Calculated properties

[DFT-HSE06] K₂Pb₂Se₃ (space group I2₁3): calculated smallest direct band-gap energy E_g,dir = 1.84 eV
[DFT-r2SCAN] ErRhZn (space group Pnma) (remark: 4f moments left out): magnetic moment per atom = 0.00 μB per atom
[r2SCAN+rVV10] CsLuSeBr₂ (space group Pnma): mean atomic volume = 32.9 A^3/atom
[r2SCAN+rVV10] Na₂La₂SnSe₅ (space group C2/m): formation energy per atom = -1.69 eV/atom
[DFT-r2SCAN] Tl₂SnS₃ (space group Cmcm): ρ_calc = 6.10 g/cm³, E_compound − E_competing phases = 11 meV/atom, crystal binding energy relative to isolated atoms = 3.22 eV/atom [measured: Tl2SnS3 (monoclinic, C2/m): density = 6.34 g/cm³]
[DFT-PBE] TbPd₅In₄ (space group R3̄m): mean atomic volume = 18.7 A^3/atom
[DFT-r2SCAN] CeMn₂Si₂ (space group I4/mmm) (remark: the magnetic order is undecided): magnetic moment per atom = 0.21 μB per atom
[DFT-r2SCAN] Th₂Ti₂Fe₁₅ (space group R3̄m): maximum local magnetic moment = 2.82 μB, net magnetization = 1.39 T, magnitude of the spin polarisation P at the Fermi energy = 46 %
[DFT-HSE06] Sr₂HgSnTe₄ (space group P4/mmm): calculated E_g = 0.00 eV
[r2SCAN+rVV10] PbUBr (space group P4/nmm): maximum local magnetic moment = 2.89 μB, net magnetization = 0.00 T, magnitude of the spin polarisation P at the Fermi energy = 0.0 %, lowest energy among non-FM spin configurations, referenced to FM = -14 meV per magnetic atom
[r2SCANh] MgAlPSe (space group Pmn2₁): mean atomic volume = 23.1 A^3/atom
[DFT-PBE] wurtzite LiBr: ρ_calc = 2.81 g/cm³, E_compound − E_competing phases = -1070 meV/atom, crystal binding energy relative to isolated atoms = 3.07 eV/atom [measured: LiBr (Fm-3m): density = 3464 kg/m³ (298 K); LiBr (NaCl type, Fm-3m): cohesive energy = 3.23 eV per atom]
[DFT-PBE] CsBaVS₄ (space group P2₁/m): magnetic moment per atom = 0.00 μB per atom
[r2SCAN+rVV10] TlCu₃Br₄ (space group I4̄2m): magnetic moment per atom = 0.00 μB per atom
[DFT-r2SCAN] CsAlO2 (space group Fd-3m): calculated E_g = 5.37 eV
[r2SCAN+rVV10] HgCdAsI (space group Pmma): formation energy per atom = -0.31 eV/atom
[DFT-r2SCAN] LaRh (space group P6₃/mmc): formation energy per atom = -0.54 eV/atom [measured: LaRh (Cmcm): formation enthalpy = -113 kJ/mol (298 K, high temperature calorimetry)]
[r2SCANh] ScVCl₂F₄ (space group P1): magnetic moment per atom = 0.25 μB per atom
[r2SCAN+U] SrBiMnFeO₆ (space group R3): maximum local magnetic moment = 3.92 μB, net magnetization = 0.80 T, lowest energy among non-FM spin configurations, referenced to FM = 7 meV per magnetic atom
[DFT-PBE] Ti₃C (space group P3̄m1): formation energy per atom = -0.44 eV/atom
[r2SCAN+U] CrV₂SbO₈ (space group C2/m): maximum local magnetic moment = 2.42 μB, net magnetization = 0.47 T, lowest energy among non-FM spin configurations, referenced to FM = 13 meV per magnetic atom
[DFT-PBE] Na₂AuP (space group Cmcm): formation energy per atom = -0.49 eV/atom
[r2SCAN+U] CsYFe₂O₈ (space group P3̄m1): formation energy per atom = -1.52 eV/atom
[DFT-PBE] VMoC2 (space group P63/mmc): calculated E_g = 0.00 eV